Computed values

At the HSE06 level, Al4PtCoRh2 in R-3m (ε_biax = -1% in the (0001) plane) (remark: doubtful) shows an atomic volume of 13.0 Å^3/atom.